monoclinic Rb8Br4Cl3 (C2/m) was studied in r2SCAN+rVV10, where its cell volume per atom equals 40.7 Å^3/atom.
Within GW (G0W0@r2SCAN), tetragonal LaOF is found to have a calculated lowest direct bandgap of 7.18 eV, a calculated band gap with SOC of 7.06 eV and a calculated direct band gap with SOC of 7.18 eV.
monoclinic Rb6I5 (C2/m) was studied in r2SCAN+rVV10, where its electron occupation of the 4p subshell per rubidium atom equals 6.0, its occupied Rb 4p band center relative to the valence band maximum equals -13.13 eV, its electron occupation of the 5p subshell per iodine atom equals 5.8 and its occupied I 5p band center relative to the valence band maximum equals -4.15 eV.
tetragonal EuHI (P4/nmm) was studied in r2SCAN+U, where its Weiss temperature θ_W equals -6.0 K.
Within r2SCAN, Li4OsH6 (R-3c) (at 300 K) is found to have a c-axis phonon thermal conductivity k_ph of 4.9 W/(m·K).
orthorhombic Ca2AuGeSi2 (Fmmm) was studied in r2SCAN, where its V_zz at the Au nucleus equals 33.7 ×10²¹ V/m², its asymmetry parameter η of the Au EFG tensor equals 0.35, its Au quadrupolar coupling constant C_Q (absolute value) equals 445 MHz, its highest NQR transition frequency for Au equals 227 MHz and its asymmetry parameter η of the Ge EFG tensor equals 0.58.
hexagonal La2Os2Cl (P6_3/mmc) was studied in r2SCAN+rVV10, where its V_zz at the Os nucleus equals 8.91 ×10²¹ V/m² and its asymmetry parameter η of the Os EFG tensor equals 0.00.
Within r2SCAN, a film of Ba0.9Ti0.1O1.1 on GaN (remark: a learned potential made the glass) is found to have a density ρ of the insulating film of 4.987 g/cm³ and an optical permittivity of the dielectric of 3.547.
hexagonal Ba2AgAuP2 (P-6m2) was studied in r2SCAN+rVV10, where its V_zz at the Au nucleus equals 55.2 ×10²¹ V/m², its asymmetry parameter η of the Au EFG tensor equals 0.00, its Au quadrupolar coupling constant C_Q (absolute value) equals 730 MHz and its highest NQR transition frequency for Au equals 365 MHz.
Within r2SCAN+U, monoclinic CrSO4·3H2O (Cc) is found to have a root-mean-square displacement of chromium atoms along a at 298 K of 0.106 Å, a r.m.s. amplitude of vibration of chromium parallel to the b axis at 298 K of 0.121 Å, a r.m.s. amplitude of thermal vibration of Cr along the c-axis at T = 298 K of 0.098 Å, a root-mean-square displacement of hydrogen atoms along a at 298 K of 0.180 Å, a r.m.s. amplitude of vibration of hydrogen parallel to the b axis at 298 K of 0.199 Å and a r.m.s. amplitude of thermal vibration of H along the c-axis at T = 298 K of 0.163 Å.
Within r2SCAN+U, tetragonal Rb2NaNiF6 (I4/mmm) is found to have a Na quadrupolar coupling constant C_Q (absolute value) of 2.24 MHz, a highest NQR transition frequency for Na of 1.12 MHz, a V_zz at the Ni nucleus of -14.3 ×10²¹ V/m², a Ni quadrupolar coupling constant C_Q (absolute value) of 56.1 MHz and a highest NQR transition frequency for Ni of 28.0 MHz.
Within r2SCAN + SOC, electrons in Ca5Ga2Sb6 (Pbam) (remark: The undoped crystal's own electrons and holes change the coefficient by 10 μV/K or more up to 10¹⁹ per cm³ at 300 K, up to 10²⁰ at 600 K and up to 10²⁰ at 900 K, and the second set's often at heavier doping and lower temperature too. Those values hang on the gap, and on giving electrons and holes the same relaxation time. r2SCAN usually makes a gap too narrow. HSE06 gives these bands a gap of 0.30 eV) is found to have a 300 K Seebeck coefficient when doped to 1e+21 carriers per cubic centimeter of -1 uV/K.